First-principles data

Crystal	Symmetry	Theory	Remark	net magnetic moment μ [Bohr magnetons per atom]
Cs2As3	Fmmm	r²SCAN+rVV10	-	0.00
NaTiO(BO3)	Pnma	r2SCAN meta-GGA	-	0.00
Mg2PdSi2	I41/amd	DFT (PBEsol)	-	0.00
ScZrP2	R-3m	r2SCAN meta-GGA	-	0.00
Zn4AlPS4	Imm2	r2SCAN meta-GGA	-	0.00
AgCuI2	P-4m2	r2SCAN meta-GGA	-	0.00
LiBeB2N3	C2	DFT (PBE)	-	0.00
Tl2SrO2	R-3m	r2SCAN meta-GGA	-	0.00
RbBeBr3	R3m	r2SCAN meta-GGA	-	0.00
cubic perovskite cesium calcium fluoride	-	r²SCAN+rVV10	-	0.00
tantalum pentoxide	Pmmn	r2SCAN meta-GGA	-	0.00
BaIn2Te4	Cccm	r2SCAN meta-GGA	-	0.00
RbKCu2H4	Imm2	r2SCAN meta-GGA	-	0.00
La2MgO4	I4/mmm	r2SCAN meta-GGA	-	0.00
NaCu2S2	Pnnm	r²SCAN+rVV10	-	0.00
Li3Ga	Pm-3m	DFT (PBE)	-	0.00
1T-titanium ditelluride	-	r²SCAN+rVV10	-	0.00
K2NbO3(OH)	Pm	r2SCAN meta-GGA	-	0.00
scheelite holmium chromate	-	r2SCAN meta-GGA	4f moments left out; the magnetic order is undecided	0.17
TlF	Pmmn	r²SCAN+rVV10	-	0.00
L-antimony(III) oxyfluoride	Pnma	optB86b-vdW	-	0.00
ScWO3F3	R3	r2SCAN meta-GGA	-	0.00
CaPd3Be	Pm-3m	r2SCAN meta-GGA	-	0.00
Lu2OSI2	P21/m	r²SCAN+D4	-	0.00